cubic InP (F-43m, cubic), under a constant hydrostatic pressure of 8 GPa, in tension along [100], other stresses relaxed, stress and strain counted from the hydrostatic state by r2SCAN (remark: past the first instability in r2SCAN) => volume change (at 20% tensile strain) 4.8 %, volume change (at 22.5% tensile strain) 5.6 %, volume change (at 25% tensile strain) 6.5 %, volume change (at 27.5% tensile strain) 7.1 %, volume change (at 30% tensile strain) 7.3 %, volume change (at 32.5% tensile strain) 7.1 %